Computed values

* a-GeAsSbTe (atomic ratio Ge:As:Sb:Te = 27:23:18:32): r2SCAN with HSE06's shift (remark: a learned potential made the glass; this method failed a lab check: Tauc gap, between like materials) computed Tauc gap 0.416 eV
* amorphous Si94Ca6 oxynitride with 94% N: r2SCAN with HSE06's shift (remark: a learned potential made the glass) computed Tauc gap 4.54 eV, refractive index at 633 nm 2.004
* a-Si–Al–B–O (27.3 at.% Si, 4.5 at.% Al, 2.8 at.% B and 65.5 at.% O): r2SCAN with HSE06's shift (remark: a learned potential made the glass) computed Tauc gap 7.23 eV, refractive index at 633 nm 1.474
* a-AgTeSe (atomic ratio Ag:Te:Se = 5:13:82): r2SCAN with HSE06's shift (remark: a learned potential made the glass; this method failed a lab check: Tauc gap, between like materials) computed Tauc gap 1.05 eV
* a-Hf–Nb–Ba–O (17.7 at.% Hf, 9.5 at.% Nb, 6.8 at.% Ba and 66 at.% O): r2SCAN with HSE06's shift (remark: a learned potential made the glass) computed Tauc gap 4.77 eV, refractive index at 633 nm 2.018
* a-GeAsSbTe (atomic ratio Ge:As:Sb:Te = 20:30:18:32): r2SCAN with HSE06's shift (remark: a learned potential made the glass; this method failed a lab check: Tauc gap, between like materials) computed Tauc gap 0.465 eV
* a-GeAsTeSe (atomic ratio Ge:As:Te:Se = 20:26:49:5): r2SCAN with HSE06's shift (remark: a learned potential made the glass; this method failed a lab check: Tauc gap, between like materials) computed Tauc gap 0.690 eV
* a-Si–Al–O–N (38 at.% Si, 4.2 at.% Al, 8.7 at.% O and 49.1 at.% N): r2SCAN with HSE06's shift (remark: a learned potential made the glass) computed Tauc gap 4.54 eV, refractive index at 633 nm 1.953
* amorphous Bi63Pb24Zn13 oxide: r2SCAN with HSE06's shift (remark: a learned potential made the glass) computed Tauc gap 2.91 eV, refractive index at 633 nm 2.386
* a-PTeSe (atomic ratio P:Te:Se = 9:25:66): r2SCAN with HSE06's shift (remark: a learned potential made the glass; this method failed a lab check: Tauc gap, between like materials) computed Tauc gap 1.05 eV
* a-Si–P–O (31.4 at.% Si, 1.7 at.% P and 66.9 at.% O): r2SCAN with HSE06's shift (remark: a learned potential made the glass) computed Tauc gap 7.59 eV, refractive index at 633 nm 1.464
* a-GeSbPS (atomic ratio Ge:Sb:P:S = 22:36:11:31): r2SCAN with HSE06's shift (remark: a learned potential made the glass; this method failed a lab check: Tauc gap, between like materials) computed Tauc gap 0.709 eV